Calculations on an In atom (with a share of the trapped electrons; neighbours O at 2.05, 2.13 and 2.18 Å; nearest metal In at 2.80 Å; 4.16 Å from the defect) at an O vacancy holding one H (charge -1; as H on metal; the missing O was bonded to 2 In and 2 Ga; nearest metals Ga at 1.8 Å, Ga at 2.3 Å, In at 2.5 Å, Zn at 3.4 Å and In at 3.5 Å) in melt-quenched amorphous InGaZnO4 (quench rate 270 K/ps) with r²SCAN ΔSCF (remark: not checked against measurements; a learned potential made the glass; the structure isn't a minimum in HSE06; it may ionize in a larger cell; metals trap two of the electrons, and in HSE06 such forms are almost never as stable as charge +1; includes a lasting rearrangement of the glass; without the cell's charged background, about 0.2 eV higher per unit of positive charge) yield a core-electron binding energy shift ΔCEBE of In 3d from the In mean in the defect-free film of -0.43 eV.